Crystal, Space group, Case, Functional, Remark, Result
Si(111) with every top Si atom bearing a single H, -, "etch step (*Si)3SiF + HF(g) + HF(g) → (*Si)2SiF2 + *SiH + HF(g) (HF breaking the Si-Si back bond, with a second HF as the proton's relay), simulation cell with a 1.15 nm² cross-section parallel to the surface", ωB97M-V//r2SCAN+rVV10, not checked against measurements, "coadsorption energy of the two molecules before reaction (negative = bound) -0.67 eV; overall reaction energy, separated reactants to separated products -0.65 eV; energy change from the separated reactants to the products as adsorbed, desorption not included -0.89 eV; desorption energy of the product molecule 0.23 eV"
dissociation of SnCl3 into SnCl2 and Cl in the gas phase, -, -, ωB97M-V//ωB97X-D3(BJ), not checked against measurements, bond dissociation energy at 0 K 1.85 eV
the reaction MoO2F2* → MoO2F* + F* on Mo(110) precovered with 23.2 B per nm², -, 1.12 nm² cell, rev-vdW-DF2, this method missed its lab check on clean surfaces' barriers; it binds differently on the clean surface, "change in transition-state energy from the clean surface, with both energies relative to the gas 3.48 eV"
NO adsorbed on N/Ti-terminated TiN(100), -, -, RPBE//rev-vdW-DF2, the same calculation in rev-vdW-DF2 missed its lab check, "chemisorption or physisorption energy (negative if bound) -1.25 eV; formation energy (gas-phase references: NH3, H2O, H2) 2.84 eV"
O₂Si-back-bonded Si dangling bond near the SiO2/Si(111) interface, -, "1.4 Å into the amorphous SiO2 from interface 1, total charge 0, reaction: Si• + NH3 → Si-NH2 + H", RPBE, "one path at one site in one model; the released atom ends up bonded, not free; an end point may not be fully relaxed; more than one step, with one saddle converged; the path dips below its end; not checked against measurements", energy of the transition state relative to the final state 0.75 eV
rs-GaN with 4.17 cation% Mg and 4.17 cation% Ti, -, "cell and ions relaxed to zero stress, single Ga44Mg2Ti2N48 SQS cell", r2SCAN+rVV10, -, effective coordination number of gallium 6.0; average bond length of Ga 2.105 Å; effective coordination number of titanium 5.9; average bond length of Ti 2.084 Å; effective coordination number of magnesium 6.0; average bond length of Mg 2.179 Å
amorphous In-Ga-Zn oxide (In:Ga:Zn = 3:2:1), -, "O atom (bonded to 3 In and 1 Ga; 3.71 Å from the defect) at an O vacancy holding one H (charge -1; as H on metal; the missing O was bonded to 2 In and 2 Ga; nearest metals In at 2.0 Å, In at 2.3 Å, Ga at 2.3 Å, Ga at 2.3 Å and In at 2.9 Å)", HSE06 on r2SCAN geometries, "such values missed their lab check; a learned potential made the glass; it may ionize in a larger cell; metals trap two of the electrons, and in HSE06 such forms are almost never as stable as charge +1", nuclear quadrupole coupling constant C_Q of ¹⁷O 3.95 MHz
Y-doped rocksalt Ga0.75Sc0.25N with 16.7% of the cation sites substituted, -, "cell and ions relaxed to zero stress, single Ga28Sc12Y8N48 SQS cell", r2SCAN+rVV10, -, mean qB(Ga) 1.65 e; mean qB(Sc) 1.92 e; mean qB(Y) 2.00 e; mean qB(N) -1.77 e
Si3H8* → SiH3SiH2* + SiH3* reaction on silicon-terminated MnP-type RhSi(011) (axes b < a < c), -, -, harmonic transition-state theory on RPBE//rev-vdW-DF2, "it probably has a faster way to split; only an estimate, as no saddle converged; the reactant is unbound in this method, so this means little", log₁₀ of the forward rate constant kf (s⁻¹) at 200 °C 5.7; log₁₀ of the forward rate constant kf (s⁻¹) at 300 °C 7.1; log₁₀ of the forward rate constant kf (s⁻¹) at 400 °C 8.2
"thermal ALD of IrAl on Al/Ir-terminated IrAl(110) from Ir(EtCp)(cod), then Al(CH3)3", -, "doses: 10 Pa for 2 s then 100 Pa for 10 s, with 5 s purges, cod: 1,5-cyclooctadiene", a mean-field microkinetic model on r2SCAN+rVV10//rev-vdW-DF2 (worse than guessing on published processes), "this model missed its lab check; the model has no sink for the precursor's carbon, so any that stays limits growth; no growth of IrAl, with solid C favoured; that may be false, as this functional puts deposition too far uphill; not yet steady", net Al atom uptake per ALD cycle at 200 °C 0.00 atoms/nm²; net Ir atom uptake per ALD cycle at 200 °C 0.0053 atoms/nm²; net Al atom uptake per ALD cycle at 300 °C 0.010 atoms/nm²; net Ir atom uptake per ALD cycle at 300 °C 0.00 atoms/nm²
HCl adsorbate on Al-terminated γ-TiAl (110), -, -, r2SCAN+rVV10//rev-vdW-DF2, the same calculation in rev-vdW-DF2 missed its lab check; the slab's lower magnetic state isn't used, chemisorption or physisorption energy (negative if bound) -0.24 eV
an O vacancy in a stack of monoclinic HfO2(001) between Ti3AlC(001) electrodes, -, "8.7 Å from the electrode's outer plane at interface 1, in the monoclinic HfO2, at a site bonded to 3 Hf, 7.5×10¹³ per cm²", LAK, one site in one model, stable charge state for EF at the electrode Fermi level 0.00 e; ΔN_Bader of the electrode due to the defect (positive for electrons gained) 0.01
Si2N2O, Cmc21, "vacancy of Si, charge -1, spin 1/2, about C1 symmetry, nucleus: Si with 1 O at 1.63 Å and 3 N at 1.71 to 1.74 Å, 1.71 Å from the atom with the most spin, the higher in isotropic coupling's size of 2 such", r2SCAN on HSE06 geometries, this charge is never the stable one, ∫(ρ↑ − ρ↓) dV over the atom's Voronoi cell 0.000 electrons
isolated Cu adatom at a close-packed step edge of Ta(110), -, -, transition-state theory on RPBE with PBEsol's prefactor, the same calculation in r2SCAN+rVV10 missed its lab check on barriers, terrace hopping rate per path at 25 °C 1.4e+07 s⁻¹; terrace hopping rate per path at 100 °C 1.4e+08 s⁻¹; terrace hopping rate per path at 250 °C 1.9e+09 s⁻¹; terrace hopping rate per path at 400 °C 8.2e+09 s⁻¹
NiAl, Pm-3m, "In migration by the vacancy mechanism, on Al's site, paired with a vacancy of Al", DFT (r2SCAN), not checked against measurements; an upper bound; activation energies built on it missed their lab check, "migration barrier in all three dimensions 2.29 eV; highest saddle-point energy for solute jumps, relative to the most stable solute–vacancy pair 1.74 eV"
"hydroxylated α-cristobalite SiO2(101) (single silanols, 4.9 OH/nm²)", -, "surface O atom (bonded to H and Si, and to Mo of the adsorbate; donating an H bond to O; 0.3 Å below the adsorbate-free surface's top heavy atom) beside intact adsorbed MoOCl4, at a coverage of 0.61/nm²", HSE06 ΔSCF on r2SCAN+rVV10 geometries, "its lab check passed, but had no case like this", "O 1s BE (vs. E_vac of the adsorbate-free surface, one-point calibration to experiment) 538.73 eV; O 1s CLS relative to the substrate component 0.78 eV"